{"formula": "malayaite (SnCaSiO5)", "xc": "r2SCAN", "net spin moment [μ_B/atom]": 0.00}
{"formula": "NiLiH3", "sg": "Pm-3m", "xc": "r2SCAN", "net spin moment [μ_B/atom]": 0.00}
{"formula": "Ta2SiNS4", "sg": "P-3m1", "xc": "r2SCAN+rVV10", "net spin moment [μ_B/atom]": 0.00}
{"formula": "Ga2SrH2", "sg": "P-3m1", "xc": "r2SCAN+rVV10", "net spin moment [μ_B/atom]": 0.00}
{"formula": "AlLu", "sg": "Pbcm", "xc": "r2SCAN+rVV10", "net spin moment [μ_B/atom]": 0.00}
{"formula": "Fe3UB2", "sg": "P6/mmm", "xc": "PBE", "net spin moment [μ_B/atom]": 0.00}
{"formula": "TiGeO4", "sg": "Pnc2", "xc": "r2SCAN", "net spin moment [μ_B/atom]": 0.00}
{"formula": "GaNiBaK", "sg": "Cmcm", "xc": "r2SCAN", "net spin moment [μ_B/atom]": 0.11}